DFT results

When heavily tin-doped AlN (P63mc, 6.25% of the aluminum replaced, 3.0×10²¹ dopant atoms/cm³) (periodic dopant array, charge state q = 0, cell fixed to the undoped r2SCAN lattice, local symmetry 3m) is calculated with r2SCAN meta-GGA (remark: not checked against measurements), the average Sn nearest-neighbor distance is 2.122 Å, the minimum nearest-neighbor bond length d_min of Sn is 2.081 Å, the max. Sn NN distance is 2.245 Å, the Sn offset from the regular lattice position is 0.08 Å, the magnetic moment per impurity atom is 0.88 μ_B and the average first-shell distance around the replaced atom in the undoped lattice is 1.891 Å.